Simulation summary

* In₂TeN [#123]: HSE (remark: doubtful: it includes the strain energy of another functional's geometry) energy of mixing from InTe and InN in the Fm-3m structure 886.1 meV/atom